Simulation summary

We ran HSE06 on Cd$_5$HgTe$_6$ in P31m, #157 and found that its theoretical bandgap energy is 1.3 eV.